{"compound": "Pt₉TiHf₂", "space_group": "P4/mmm", "system": "neutral Pt vacancy defect (v_Pt) (site 3 of 4), cell size N_atoms = 24", "method": "r2SCAN", "mean density of states in a window of roughly ±0.4 eV centred on EF [states/eV per atom]": 0.403}
{"compound": "Nb₂TaN₃", "space_group": "P-3m1", "system": "Bi replacing Nb (Bi_Nb) (site 1 of 2), 1 out of 16", "method": "r2SCAN", "mean density of states in a window of roughly ±0.4 eV centred on EF [states/eV per atom]": 0.218}
{"compound": "BiBa₄TeO", "space_group": "Cmcm", "system": "neutral Ba vacancy defect (v_Ba) (13-fold site), cell size N_atoms = 28", "method": "SOGGA11", "mean density of states in a window of roughly ±0.4 eV centred on EF [states/eV per atom]": 0.429}
{"compound": "AgRaLiAs₂", "space_group": "I-4m2", "method": "TPSS", "remark": "doubtful: the average over energy may be far from the value at the Fermi level itself, and can even change the other way", "mean density of states in a window of roughly ±0.4 eV centred on EF [states/eV per atom]": 0.238}
{"compound": "Cu₂Pt₉W", "space_group": "P4/mmm", "system": "Co replacing Cu (Co_Cu), 1 out of 8", "method": "r2SCAN", "remark": "doubtful: two programs disagree under PBEsol", "mean density of states in a window of roughly ±0.4 eV centred on EF [states/eV per atom]": 0.846, "net μ_spin per cell [Bohr magnetons]": 3.584, "largest local spin magnetic moment μ_spin [Bohr magnetons]": 2.374}
{"compound": "Sn₂Mg", "space_group": "R32", "system": "neutral Sn-on-Mg antisite (Sn_Mg), cell size N_atoms = 24", "method": "r2SCAN", "remark": "doubtful", "mean density of states in a window of roughly ±0.4 eV centred on EF [states/eV per atom]": 0.403}
{"compound": "Al₉Fe₂Ba", "space_group": "P6/mmm", "system": "Mn replacing Fe (Mn_Fe), 1 out of 4", "method": "PBEsol", "mean density of states in a window of roughly ±0.4 eV centred on EF [states/eV per atom]": 0.590, "spin polarization near the Fermi level [%]": -13.81, "net μ_spin per cell [Bohr magnetons]": 1.815, "largest local spin magnetic moment μ_spin [Bohr magnetons]": 1.077}
{"compound": "TiAl3-type InPd₃", "system": "Mg replacing In (Mg_In), 1 out of 8", "method": "r2SCAN+SOC", "mean density of states in a window of roughly ±0.4 eV centred on EF [states/eV per atom]": 0.518}
{"compound": "Rh₂MgCaGe₂", "space_group": "C2/m", "system": "neutral Mg vacancy defect (v_Mg), cell size N_atoms = 24", "method": "r2SCAN", "mean density of states in a window of roughly ±0.4 eV centred on EF [states/eV per atom]": 0.450}
{"compound": "Pd₅V₃", "space_group": "Cmmm", "system": "Nb replacing vanadium (Nb_V) (next to 8 Pd and 4 V), 1 out of 12", "method": "HSE06", "mean density of states in a window of roughly ±0.4 eV centred on EF [states/eV per atom]": 0.703}
{"compound": "Al₅Mn₃", "space_group": "P4/mmm", "method": "r2SCAN", "mean density of states in a window of roughly ±0.4 eV centred on EF [states/eV per atom]": 0.528, "spin polarization near the Fermi level [%]": -28.28, "largest local spin magnetic moment μ_spin [Bohr magnetons]": 2.677}
{"compound": "FeCaBa₂O₆", "space_group": "Fm-3m", "system": "neutral Ca-on-Ba antisite (Ca_Ba), cell size N_atoms = 30", "method": "PBEsol", "mean density of states in a window of roughly ±0.4 eV centred on EF [states/eV per atom]": 0.524, "spin polarization near the Fermi level [%]": -43.00, "net μ_spin per cell [Bohr magnetons]": 12, "largest local spin magnetic moment μ_spin [Bohr magnetons]": 2.206}
{"compound": "PdRu₄Ti₅", "space_group": "P4/mmm", "method": "PBEsol", "mean density of states in a window of roughly ±0.4 eV centred on EF [states/eV per atom]": 0.638}
{"compound": "GeSiCSn", "space_group": "Pm", "method": "HSE06", "mean density of states in a window of roughly ±0.4 eV centred on EF [states/eV per atom]": 0.104}
{"compound": "InZnCa", "space_group": "Pnma", "system": "neutral In vacancy defect (v_In), cell size N_atoms = 24", "method": "r2SCAN+SOC", "mean density of states in a window of roughly ±0.4 eV centred on EF [states/eV per atom]": 0.424}
{"compound": "TaWSi", "space_group": "P-62m", "method": "PBEsol", "mean density of states in a window of roughly ±0.4 eV centred on EF [states/eV per atom]": 0.367}
{"compound": "L21 AlRu₂Nb", "system": "Mg replacing Nb (Mg_Nb), 1 out of 8", "method": "SCAN", "mean density of states in a window of roughly ±0.4 eV centred on EF [states/eV per atom]": 0.418}
{"compound": "Ti₄GeN₂", "space_group": "Cmcm", "system": "Sn replacing Ge (Sn_Ge), 1 out of 6", "method": "r2SCAN", "mean density of states in a window of roughly ±0.4 eV centred on EF [states/eV per atom]": 0.482}
{"compound": "Ni₂Mo₃Ru₃", "space_group": "P4mm", "method": "HSE06", "mean density of states in a window of roughly ±0.4 eV centred on EF [states/eV per atom]": 0.578}
{"compound": "Cu₃Ba₄O₆Se", "space_group": "Im-3m", "system": "neutral Ar interstitial (Arᵢ), cell size N_atoms = 28", "method": "HSE06", "mean density of states in a window of roughly ±0.4 eV centred on EF [states/eV per atom]": 0.108}
{"compound": "Co₂YGe₂", "space_group": "Cmme", "method": "PBEsol", "mean density of states in a window of roughly ±0.4 eV centred on EF [states/eV per atom]": 0.748}
{"compound": "Hf2MoRu", "space_group": "P4/mmm", "method": "PBEsol", "mean density of states in a window of roughly ±0.4 eV centred on EF [states/eV per atom]": 0.855}
{"compound": "RhMgSr₂O₆", "space_group": "I4/m", "system": "neutral Sr vacancy defect (v_Sr), cell size N_atoms = 30", "method": "vdW-DF2", "remark": "not the ground state", "mean density of states in a window of roughly ±0.4 eV centred on EF [states/eV per atom]": 0.711, "spin polarization near the Fermi level [%]": -0.34, "net μ_spin per cell [Bohr magnetons]": 3.691, "largest local spin magnetic moment μ_spin [Bohr magnetons]": 1.046}
{"compound": "SnCuAu₂", "space_group": "R3m", "system": "Zn replacing Au (Zn_Au) (11-fold site), Zn doping level: 6.25%", "method": "PBEsol", "mean density of states in a window of roughly ±0.4 eV centred on EF [states/eV per atom]": 0.333}
{"compound": "ScZn2Ga2", "space_group": "I4/mmm", "system": "Tl substituting for Ga, 1 in 10", "method": "HSE06", "mean density of states in a window of roughly ±0.4 eV centred on EF [states/eV per atom]": 0.208}
{"compound": "FeCr₄", "space_group": "I4/m", "method": "PBEsol", "mean density of states in a window of roughly ±0.4 eV centred on EF [states/eV per atom]": 1.175, "spin polarization near the Fermi level [%]": 19.44, "largest local spin magnetic moment μ_spin [Bohr magnetons]": 1.195}
{"compound": "Cr₃CAs", "space_group": "Cmcm", "system": "neutral Cr vacancy defect (v_Cr) (15-fold site), cell size N_atoms = 30", "method": "PBEsol", "remark": "not the ground state; doubtful: the cells may be in different spin or electronic states, so their differences needn't come from the stated change", "mean density of states in a window of roughly ±0.4 eV centred on EF [states/eV per atom]": 0.915, "spin polarization near the Fermi level [%]": 6.60, "net μ_spin per cell [Bohr magnetons]": 1.763, "largest local spin magnetic moment μ_spin [Bohr magnetons]": 0.986}
{"compound": "L12 Pt₃Cr", "system": "Cu replacing Cr (Cu_Cr), 1 out of 8", "method": "HSE12s", "mean density of states in a window of roughly ±0.4 eV centred on EF [states/eV per atom]": 0.703, "spin polarization near the Fermi level [%]": 15.33, "largest local spin magnetic moment μ_spin [Bohr magnetons]": 3.606}
{"compound": "CuSr₂O₃", "space_group": "Immm", "method": "HSE06", "mean density of states in a window of roughly ±0.4 eV centred on EF [states/eV per atom]": 0.094}
{"compound": "Ni₅PdPtFe", "space_group": "P4/mmm", "system": "Co replacing Fe (Co_Fe), 1 out of 4", "method": "r2SCAN", "mean density of states in a window of roughly ±0.4 eV centred on EF [states/eV per atom]": 0.904, "spin polarization near the Fermi level [%]": -61.16, "net μ_spin per cell [Bohr magnetons]": 28.35, "largest local spin magnetic moment μ_spin [Bohr magnetons]": 3.191}
{"compound": "Rh₅TiSc₂B₂", "space_group": "P4/mbm", "system": "Ta replacing Sc (Ta_Sc), 1 out of 8", "method": "LDA", "mean density of states in a window of roughly ±0.4 eV centred on EF [states/eV per atom]": 0.415}
{"compound": "Sr₅As₃", "space_group": "P6₃/mcm", "system": "Zr replacing Sr (Zr_Sr) (14-fold site), 1 out of 30", "method": "r2SCAN+SOC", "mean density of states in a window of roughly ±0.4 eV centred on EF [states/eV per atom]": 0.338}